Calculated properties

According to PBEsol, trigonal NaLiReI6 (#149) (remark: not the ground state; doubtful: it includes the strain energy of another functional's geometry) has a ΔH_mix relative to Li2ReI6 (P-31m) and Na2ReI6 (P-31m) of 4.871 meV/atom.